We ran r2SCAN meta-GGA on C3Ge2PbSi4 [P3m1, #156] (remark: doubtful: it includes the strain energy of another functional's geometry) and found that its ΔH_f is 0.14 eV atom⁻¹.